r2SCAN+rVV10//rev-vdW-DF2 predicts that decomposition of adsorbed Pt(CH2CHCH2)2 to adsorbed Pt(CH2CHCH2) and adsorbed CH2CHCH2 on the Pt(111) surface (remark: the same calculation in rev-vdW-DF2 missed its lab check) has a reaction barrier measured from the adsorbed reactant of 0.54 eV and a transition-state energy relative to the gas-phase reactant of -3.30 eV.
rev-vdW-DF2 predicts that an ordered monolayer of C6H6O (R-OH → RO* + ½ H2, R = phenyl) on pristine (111) facet of Al (packing density 3.63 molecules/nm², 1 per supercell) (remark: not checked against measurements; a thicker slab binds a little more weakly) has a per-molecule reaction energy ΔEr (from the uncoated surface and gaseous reactant, ΔEr < 0 favorable) of -1.36 eV and a monolayer formation energy per unit area from the uncoated surface and the gas (negative if favourable) of -4.9 eV/nm².
DFT-HSE06 predicts that a Li_Ga-Be_i pair in wurtzite gallium nitride (net spin moment: 1 μB for charge +1, 0 μB for charge 0) (remark: it has rearranged away from the named sites; the same atoms are lower as another defect) has an ε(+/0) − Ev of 0.23 eV and an Ec − ε(+/0) of 2.99 eV.
RPBE//rev-vdW-DF2 gives the H2O* + F* → HF* + OH* step on the (100) surface of Rh (remark: not checked against measurements) a surface reaction energy ΔE, each adsorbate in its own cell of 0.07 eV.